Simulation summary

DFT (r2SCAN) gives As8CoNi3 (No. 148) a net magnetic moment of 0.00 μB/atom. DFT (r2SCAN) gives a PPtSb(110) slab (No. 198) a surface energy of 1.35 J/m2.